SnCdSe2 [Pmmn] by r2SCAN (remark: doubtful) → extinction coefficient at 589 nm 2.054